Computed values

| Crystal | Symmetry | Theory | Result |
|---|---|---|---|
| Y2Mn2B2C | C2/m, monoclinic | DFT (r2SCAN) | TCW 558 K |
| ScMn4Ga8 | I4/mmm, tetragonal | DFT (r2SCAN) | TCW -778 K |
| NbCrIr6 | P-6m2 | DFT (r2SCAN) | TCW 166 K; maximum magnon velocity 40 km s⁻¹ |